When Sn9HgSe18 (R-3m) is calculated with r2SCAN+rVV10, the weighted surface energy γ̄ (Wulff shape) is 0.22 J m⁻², the proportion of the equilibrium particle surface occupied by the dominant facet type is 50 %, the Wulff shape flatness is 3.41, the elongation of the crystal's equilibrium form is 1 and the formation energy of a 5 nm nanoparticle is -0.331 eV per atom.

When Bi3Ba2SbO12 (P-31m) is calculated with r2SCAN+rVV10, the average volume per atom is 17 Å3/atom.

We ran r²SCAN on V8TaSn2GdO28 (P2_1/c) and found that its bulk elastic modulus is 36 GPa.

When NiAs-type MgSe is calculated with r²SCAN, the donor level depth EC − ED (hydrogenic model) is 28.0 meV, the hydrogenic donor radius is 17.1 Å and the static permittivity εs in the screened Coulomb potential of a point charge is 14.9.

When Nb3Ir2B4 (Immm) is calculated with r²SCAN, the rigidity modulus is 155 GPa and the modulus of elasticity in tension is 396 GPa.

We ran HSE06 on Au2ScInO4 (R-3m) and found that its calculated Eg^dir is 2.95 eV and its calculated electronic band gap Eg with SOC included is 1.28 eV.

We ran r2SCAN+rVV10 on Ca3GeSe2S2 (Cc) and found that its average volume per atom is 24 Å3/atom.

When the (111) facet of AlNiCu2 (P4/mmm) is calculated with r²SCAN (remark: on (111), next to Ni), the ΔE‡_diss(H2*, r²SCAN) is 0.02 eV and the transition-state (TS) energy for H2 splitting at the r2SCAN level is -0.20 eV.

When BaRhCu (Imma) is calculated with r2SCAN+rVV10, the bulk elastic modulus is 86 GPa.

We ran r2SCAN+rVV10 on Os2LaB2 (Fddd) and found that its net spin moment is 0.0 μ_B/atom.

When W2Cu3K3S7 (P2_1) (temperature: 300, doping: 20) is calculated with r²SCAN, the complexity factor (n-type, 10²⁰ carriers/cm³, 300 K) is 2.7, the n-type PF_best/PF_worst at room temperature and the optimal doping for the best axis is 205.8, the complexity factor Nv*K* at a hole doping level of 10²⁰ cm⁻³ and T = 300 K is 4.0, the ratio of the maximum p-type power factor along the best axis to the worst-axis power factor at the same carrier concentration and 300 K is 1000 and the two-signed thermoelectric power at room temperature is 0.0 μV K⁻¹.

We ran r²SCAN on SrCsBr3 (Pnma) and found that its calculated electronic band gap is 5.3 eV.